DFT-r2SCAN gives interstitial chlorine in amorphous indium gallium zinc oxide (In:Ga:Zn = 4:2:3) (charge -1, as a chloride ion, with Cl bonded to Zn at 2.62 Å, In at 2.71 Å, Zn at 2.78 Å, In at 2.82 Å, In at 2.82 Å) (remark: a learned potential made the glass) a highest defect-mode frequency in the harmonic, fixed-host approximation of 254 1/cm and a q_Bader of that Cl of -0.70 e.
DFT-r2SCAN gives interstitial oxygen in amorphous indium gallium zinc oxide (In:Ga:Zn = 3:2:1) (charge -2, as an oxide ion, with O bonded to Ga at 1.84 Å, Zn at 2.00 Å, Zn at 2.19 Å, In at 2.20 Å) (remark: a learned potential made the glass; a lower form exists) a highest defect-mode frequency in the harmonic, fixed-host approximation of 617 1/cm and a q_Bader of that O of -1.31 e.
DFT-r2SCAN predicts that substitutional F at the O site in low-density amorphous InGaZnO4 (ρ = 5.53 g/cm³) (total charge +1, fluoride configuration, F forming a 2.10 Å bond to In and a 2.16 Å bond to Zn) (remark: a learned potential made the glass; it settled at another place or with other bonds) has a highest defect-mode frequency in the harmonic, fixed-host approximation of 382 1/cm and a q_Bader of that F of -0.79 e.
DFT-r2SCAN gives interstitial O in amorphous Ga-Zn oxide (Ga:Zn = 1:2) (charge -2, as an oxide ion, with O bonded to Zn at 1.88 Å, Ga at 1.90 Å, Ga at 1.94 Å) (remark: a learned potential made the glass) a highest defect-mode frequency in the harmonic, fixed-host approximation of 661 1/cm and a q_Bader of that O of -1.32 e.
DFT-r2SCAN gives nitrogen incorporated in place of oxygen in an amorphous Ga-Zn-O network (Ga-to-Zn ratio of 5 to 1) (charge -1, as a nitride ion, with N bonded to Ga at 1.82 Å, Ga at 1.84 Å, Ga at 1.86 Å) (remark: a learned potential made the glass) a highest defect-mode frequency in the harmonic, fixed-host approximation of 820 1/cm and a q_Bader of that N of -1.60 e.
DFT-r2SCAN predicts that substitutional F at the O site in a-InGaZnO with In:Ga:Zn = 2:1:1 (total charge +1, fluoride configuration, F forming a 2.05 Å bond to Ga and a 2.07 Å bond to In) (remark: a learned potential made the glass) has a highest defect-mode frequency in the harmonic, fixed-host approximation of 416 1/cm and a q_Bader of that F of -0.77 e.